DFT results

Q: What does r²SCAN+rVV10 give for the reaction MoCl5 → MoCl4* + Cl* at a full inhibitor layer of phenylphosphonic acid (bound by PhPO3H2 → PC6H6O3* + ½ H2; 2.0 per nm²), less one molecule per cell, on bare W(110) (1.48 nm² cell) (remark: not checked against measurements; other bonds change too)?
A: The reaction energy (from the separated reactants to the adsorbed products) is -6.99 eV.

Q: What does transition-state theory on rev-vdW-DF2//r²SCAN+rVV10 give for the reaction [C8H17S]* + Ru(tmm)(CO)3 → [C8H17S]Ru(tmm)(CO)2* + CO (Ru(tmm)(CO)3 = tricarbonyl(trimethylenemethane)ruthenium) at a full inhibitor layer of 1-octanethiol (bound by OctSH → C8H17S* + ½ H2; 5.6 per nm²), less one molecule per cell, on clean TiN (100) facet (lateral cell area 1.78 nm², under 10 Pa of gas) (remark: not checked against measurements; from a constrained structure, not a true saddle; the reference layer relaxed to a lower form; with estimated vibrations)?
A: The log10 of the reaction probability per collision (250 °C) is -36.4.

Task: estimate the r²SCAN+rVV10 result for the reaction MoCl5 → MoCl4* + Cl* at a full inhibitor layer of (dimethylamino)trimethylsilane (bound by SiMe3(NMe2) → SiC3H9* + C2H6N*; 1.1 per nm²) on Ru(0001), with a quarter layer of O in hcp hollows (2×2) (1.76 nm² cell) (remark: not checked against measurements; the inhibitors move aside, over an unknown barrier).
Answer: transition-state energy (relative to the separated reactants) -3.91 eV, activation barrier (from the adsorbed state) 0.40 eV, shift of the transition-state energy by the inhibitor (inhibited less uninhibited surface, each at its best site) 0.30 eV and reaction energy (from the separated reactants to the adsorbed products) -4.82 eV

Q: What does transition-state theory on HSE06-D3(BJ)//r²SCAN+rVV10 give for the reaction O-[C6H11]* + Hf(NMe2)4 → O-Hf(NMe2)3* + [C6H11]NMe2 (Hf(NMe2)4 = tetrakis(dimethylamido)hafnium) at a full inhibitor layer of 3-hexyne (bound by hexyne + H* → C6H11*; 2.7 per nm²), less one molecule per cell, on a-MoO3 surface (4.1 OH nm⁻²) representing the native oxide of molybdenum (lateral cell area 1.46 nm², under 10 Pa of gas) (remark: not checked against measurements; from a constrained structure, not a true saddle; its electronic state is in doubt; one patch of a glass that a learned potential made; with estimated vibrations)?
A: The log10 of the net rate per site in s⁻¹, ignoring competing reactions (150 °C) is -3.5, the log10 of the net rate per site in s⁻¹, ignoring competing reactions (250 °C) is -3.5 and the log10 of the net rate per site in s⁻¹, ignoring competing reactions (350 °C) is -3.5.

Task: estimate the transition-state theory on rev-vdW-DF2//r²SCAN+rVV10 result for Si(NCO)4 adsorbed on a full inhibitor layer of (dimethylamino)trimethylsilane (bound by SiMe3(NMe2) + H* → SiC3H9* + C2H7N; 2.8 per nm²) on amorphous SiO2 with 4.1×10¹⁴ OH/cm² (lateral cell area 1.45 nm², under 10 Pa of gas) (remark: not checked against measurements; one patch of a glass that a learned potential made; the slab has a lower form; with estimated vibrations).
Answer: log10 of the equilibrium fractional coverage by the intact molecule, ignoring reactions (250 °C) -8.9

Task: estimate the rev-vdW-DF2//r²SCAN+rVV10 result for the reaction [C4H7O]* + Hf(NMe2)4 → NMe2* + [C4H7O]Hf(NMe2)3* (Hf(NMe2)4 = tetrakis(dimethylamido)hafnium) at a full inhibitor layer of butanal (bound by butanal → C4H7O* + ½ H2; 5.4 per nm²), less one molecule per cell, on bare Pt(111) surface (A = 1.67 nm² per cell) (remark: not checked against measurements; the reference layer relaxed to a lower form).
Answer: reaction energy (from the separated reactants to the adsorbed products) 0.80 eV

Q: What does transition-state theory on optB88-vdW//r²SCAN+rVV10 give for the reaction C2F3O2* + H2O → CF3COOH + OH* at a full inhibitor layer of CF3COOH (bound by CF3COOH → C2O2F3* + ½ H2; 6.1 per nm²) on bare Cu(111) surface (lateral cell area 1.48 nm², under 10 Pa of gas) (remark: r2SCAN+rVV10 missed its lab check on layers' densities and losses; includes a rearrangement of the surface)?
A: The log10 of the net rate per site in s⁻¹, ignoring competing reactions (150 °C) is -1.2, the log10 of the net rate per site in s⁻¹, ignoring competing reactions (250 °C) is 0.1, the log10 of the net rate per site in s⁻¹, ignoring competing reactions (350 °C) is 0.6 and the log10 of the net rate per site in s⁻¹, ignoring competing reactions (450 °C) is 0.7.

Task: estimate the transition-state theory on rev-vdW-DF2//r²SCAN+rVV10 result for the reaction O-H* + Hf(NMe2)4 → O-Hf(NMe2)3* + HNMe2 (Hf(NMe2)4 = tetrakis(dimethylamido)hafnium) at a full inhibitor layer of 1-octanethiol (bound by OctSH + OH* → C8H17S* + H2O; 4.2 per nm²), less one molecule per cell, on amorphous HfO2 with 6.7×10¹⁴ OH/cm² (lateral cell area 1.19 nm², under 10 Pa of gas) (remark: not checked against measurements; an unconfirmed saddle; one patch of a glass that a learned potential made; with estimated vibrations).
Answer: log10 of the rate constant of the reaction from the adsorbed state in s⁻¹ (250 °C) -7.0

Q: What does r²SCAN+rVV10 give for H2 adsorbed on Si(100)-(2×1), with one H on each dimer atom, carrying the product of Mo(C6H6)2 → Mo(C6H6)* + C6H6 (A = 1.18 nm² per cell) (remark: a bond of the adsorbed molecule is much longer than in the gas; the precursor's own reaction is doubtful)?
A: The shortest distance from the molecule's H to the surface's Mo is 1.77 Å and the elongation of the molecule's most stretched H-H bond on adsorption is 22 %.

Q: What does r²SCAN+rVV10 give for the reaction F* + Hf(NEtMe)4 → NEtMe* + HfF(NEtMe)3 (Hf(NEtMe)4 = tetrakis(ethylmethylamido)hafnium) on amorphous Al2O3 with a surface F density of 7.2 nm⁻² (A = 2.22 nm² per cell) (remark: this method missed its lab check on barriers; a lower path may exist; includes a rearrangement of the surface; one patch of a glass that a learned potential made; the saddle may be that of another motion; the slab has a lower form)?
A: The activation barrier (from the adsorbed state) is 2.74 eV.

Task: estimate the r²SCAN+rVV10 result for the reaction Ru(EtCp)* + H2 → RuH(EtCp)* + H* (with that H on an atom that held the fragment) on β-Si3N4(0001) with 6.0 OH and 6.0 NH per nm², carrying the product of O-H* + Ru(EtCp)(NC4H4) → O-Ru(EtCp)* + pyrrole (A = 1.50 nm² per cell) (remark: not checked against measurements; the slab has a lower form).
Answer: activation barrier (from the adsorbed state) 1.04 eV, transition-state energy (relative to the separated reactants) 0.42 eV and reaction energy (from the separated reactants to the adsorbed products) -0.19 eV

Q: What does transition-state theory on optB88-vdW//r²SCAN+rVV10 give for the reaction Hf(MeCp)2Me2 → Hf(MeCp)Me2* + MeCp* (Hf(MeCp)2Me2 = dimethylbis(methylcyclopentadienyl)hafnium) on bare Mo(110) surface (lateral cell area 1.12 nm², under 10 Pa of gas) (remark: r2SCAN+rVV10 missed its lab check on sticking probabilities; a higher saddle may lie on the way; crowded by its periodic images; the adsorbed molecule has a nearly broken bond; the saddle covers only part of the step; the saddle may be that of another motion; with estimated vibrations)?
A: The log10 of the rate constant of the reaction from the adsorbed state in s⁻¹ (250 °C) is 12.1.

Task: estimate the transition-state theory on r²SCAN+rVV10 result for the reaction O-H* + HfCl4 → O-HfCl3* + HCl at a full inhibitor layer of butylphosphonic acid (bound by BuPO3H2 + OH* → PC4H10O3* + H2O; 1.4 per nm²) on amorphous WO3 slab with a surface OH density of 4.1 per nm², modeling the native oxide on tungsten (lateral cell area 1.46 nm², under 10 Pa of gas) (remark: not checked against measurements; one patch of a glass that a learned potential made; with estimated vibrations).
Answer: log10 of the prefactor of the reaction from the adsorbed state in s⁻¹ (250 °C) 13.1 and log10 of the rate constant of the reaction from the adsorbed state in s⁻¹ (250 °C) 5.9

Task: estimate the optB88-vdW//r²SCAN+rVV10 result for the reaction Hf(NMe2)4 → C8H23HfN4* + H* (by C-H scission, on the surface's metal atoms; Hf(NMe2)4 = tetrakis(dimethylamido)hafnium) at a full inhibitor layer of 3-hexyne (bound by hexyne → C6H9* + ½ H2; 3.2 per nm²) on bare TaN(100) (cubic, distorted) (A = 1.54 nm² per cell) (remark: not checked against measurements; its electronic state is in doubt; the ideal slab's distortion is peculiar to this cell).
Answer: transition-state energy (relative to the separated reactants) 0.80 eV, activation barrier (from the adsorbed state) 1.81 eV and shift of the transition-state energy by the inhibitor (inhibited less uninhibited surface, each at its best site) 3.76 eV

Task: estimate the transition-state theory on r²SCAN+rVV10 result for the reaction Ru(EtCp)2 → Ru(EtCp)* + EtCp* (Ru(EtCp)2 = bis(ethylcyclopentadienyl)ruthenium) at a full inhibitor layer of butylphosphonic acid (bound by BuPO3H2 → PC4H10O3* + ½ H2; 5.4 per nm²) on bare Co(0001) surface (lateral cell area 1.47 nm², under 10 Pa of gas) (remark: not checked against measurements; a surface atom is drawn up, over an unknown barrier; from a constrained structure, not a true saddle; the final products' energy is unknown; the top may be a constrained point on the way into the layer; with estimated vibrations).
Answer: log10 of the net rate per site in s⁻¹, ignoring competing reactions (150 °C) -52.0, log10 of the net rate per site in s⁻¹, ignoring competing reactions (250 °C) -42.3 and log10 of the net rate per site in s⁻¹, ignoring competing reactions (350 °C) -35.7

Task: estimate the transition-state theory on rev-vdW-DF2//r²SCAN+rVV10 (no better than guessing on published processes) result for the initial uptake of MoO2Cl2 with no inhibitor on Si(110) with one H on each top Si atom versus amorphous HfO2 with 6.7 OH per nm² (at 10 Pa precursor) (remark: this method missed its lab check on sticking probabilities; first steps on ideal surfaces, not a film's selectivity; one patch of a glass that a learned potential made; the limits are for a further step that takes 1 s or no time; this approach missed its lab check on selectivity).
Answer: lower limit of log10 of the uptake rate on H-terminated Si(110) over that on HfO2 (250 °C) -13.8, lower limit of log10 of the uptake rate on H-terminated Si(110) over that on HfO2 (400 °C) -14.2, lower limit of log10 of the uptake rate on H-terminated Si(110) over that on HfO2 (550 °C) -11.9 and upper limit of log10 of the uptake rate on H-terminated Si(110) over that on HfO2 (550 °C) -7.5

Task: estimate the r²SCAN+rVV10 result for MoO2Cl2 adsorbed on a full inhibitor layer of (dimethylamino)trimethylsilane (bound by SiMe3(NMe2) → SiC5H14N* + ½ H2; 0.9 per nm²) on pristine NiSi(010) in the Pnma setting, where b is the smallest lattice parameter (A = 1.13 nm² per cell) (remark: the slab has a lower form).
Answer: shortest distance from the molecule's Cl to the surface's Ni 2.38 Å, shortest distance from the molecule's Mo to the surface's Si 2.64 Å, shortest distance from the molecule's O to the surface's Si 1.64 Å, height of the precursor's Mo above the undisturbed layer's top heavy atom -2.3 Å and net Bader charge of the adsorbed molecule -1.53 e

Q: What does transition-state theory on optB88-vdW//r²SCAN+rVV10 (no better than guessing on published processes) give for the initial uptake of tricarbonyl(trimethylenemethane)ruthenium with no inhibitor on bare Ru(0001) versus aminated monoclinic HfO2(001), with 3.8 bridging NH2 and 3.8 bridging OH per nm² (at 10 Pa precursor) (remark: r2SCAN+rVV10 missed its lab check on sticking probabilities; first steps on ideal surfaces, not a film's selectivity; the slab has a lower form; this approach missed its lab check on selectivity; uptake on Ru(0001) may be too high; uptake on nitrided HfO2 may be too low)?
A: The log10 of the uptake rate on Ru(0001) over that on nitrided HfO2 (150 °C) is 15.2, the log10 of the uptake rate on Ru(0001) over that on nitrided HfO2 (250 °C) is 13.1 and the log10 of the uptake rate on Ru(0001) over that on nitrided HfO2 (350 °C) is 11.5.